Simulation summary

We ran r²SCAN+rVV10 on a C atom (in C2H5S; bonded to 2 H, C and S) of reacted EtSH (split into C2H5S (on Al) and H (on N)) on bare AlN (10-10) substrate (coverage 1.08 per nm²) (remark: other products may be lower) and found that its bond length C-H is 1.09 Å, its bond length C-C is 1.52 Å, its bond length C-S is 1.84 Å and its height above the adsorbate-free surface's top heavy atom is 2.8 Å.
We ran rev-vdW-DF2//r²SCAN+rVV10 on the etch step *MoF3 + *F → MoF4(g) (the Mo is an adatom, and takes F from the terrace) on Mo(110) with 0.9 F per nm² on its terrace (1.12 nm² cell) (remark: not checked against measurements; a structure isn't fully relaxed; its electronic state is in doubt; the path was followed in a higher electronic state) and found that its reverse barrier (from the adsorbed products) is 0.39 eV.
When the gas-phase ion-pair formation e⁻ + ZrCl3(SMe) → ZrCl3⁺ + SMe⁻ + e⁻ is calculated with CCSD(T)//ωB97X-D3(BJ) (remark: not checked against measurements), the thermochemical threshold energy at 0 K is 9.68 eV.
When interstitial Ru in 2H-MoS2 [P63/mmc] is calculated with r²SCAN+rVV10 (remark: the spin is unsure; a lower state may be missing), the unpaired electrons (charge +2) is 0.0, the unpaired electrons (charge -1) is 1, the unpaired electrons (charge -2) is 0.0 and the local moment on the Ru atom (charge -1, in its PAW sphere) is 0.36 μB.
When the reaction [C5H9O2]* + MoO2Cl2 → Cl* + [C5H9O2]MoO2Cl at a full inhibitor layer of pivalic acid (bound by tBuCOOH + OH* → C5H9O2* + H2O; 3.6 per nm²), less one molecule per cell, on amorphous Al2O3 with 7.2 OH per nm² (1.11 nm² cell, gas at 10 Pa) is calculated with transition-state theory on ωB97M-V//r²SCAN+rVV10 (remark: not checked against measurements; from a constrained structure, not a true saddle; one patch of a glass that a learned potential made; the products lie above the transition state; the slab has a lower form; with estimated vibrations), the log10 of the rate constant of the reaction from the adsorbed state in s⁻¹ (400 °C) is -0.9.
When a Ga atom (neighbours O at 1.92, 1.93, 1.96 and 1.99 Å; H at 1.62 Å; nearest metal Zn at 2.97 Å; 1.62 Å from the defect) at an O vacancy holding two H (charge 0; as two H on metals; the missing O was bonded to 1 Ga and 3 Zn; nearest metals Zn at 1.6 Å, Ga at 1.9 Å, Zn at 1.9 Å, Zn at 3.0 Å and Zn at 3.2 Å) in amorphous ternary oxide containing gallium and zinc in a mole ratio of 1 to 2 is calculated with HSE06 on r²SCAN geometries (remark: such values missed their lab check; a learned potential made the glass; the sign means little, as η is near 1), the quadrupole coupling C_Q of ⁷¹Ga is 16.9 MHz and the field-gradient asymmetry η is 0.91.
When AlHI<sub>2</sub>* → AlI<sub>2</sub>* + H* on Al/Ni-terminated NiAl(110) is calculated with optB88-vdW//rev-vdW-DF2 (remark: the same calculation in rev-vdW-DF2 missed its lab check), the activation barrier from the adsorbed reactant is 0.09 eV and the energy of the transition state relative to the gas-phase reactant is -2.03 eV.
We ran r²SCAN on an O atom (bonded to 3 In; 3.27 Å from the defect) at an O vacancy holding one H (charge +1; as H on metal; the missing O was bonded to 2 In and 2 Zn; nearest metals Zn at 2.0 Å, In at 2.1 Å, In at 2.4 Å, Zn at 2.6 Å and Zn at 3.1 Å) in amorphous In-Ga-Zn oxide (In:Ga:Zn = 3:1:1) (remark: not checked against measurements; a learned potential made the glass; without the cell's charged background, about 0.2 eV higher per unit of positive charge; with the core hole its sign may differ) and found that its initial-state O 1s binding-energy shift (relative to its element's mean in the defect-free film) is -0.42 eV and its initial-state O 1s binding-energy shift (relative to the same atom without the defect) is 0.00 eV.